Simulation summary

* LaMg3P3 (R-3): r2SCAN meta-GGA K0 63 GPa
* Ag-Au-Al compound AgAu2Al2 (P-1): r2SCAN meta-GGA K0 111 GPa
* Ho-Mn compound HoMn2 (Fd-3m): r2SCAN meta-GGA K0 57 GPa
* Pd-Cu-Ag compound Pd2CuAg (R-3m): r2SCAN meta-GGA K0 155 GPa